crystal  system  functional  remark  ¹⁷O NMR quadrupolar coupling parameter C_Q [MHz]
glassy InGaZnO4  O atom (bonded to 2 In, 1 Ga and 1 Zn at 1.89 to 2.20 Å), no defects, quench #4  HSE06 on r²SCAN geometries  such values missed their lab check; a learned potential made the glass  2.40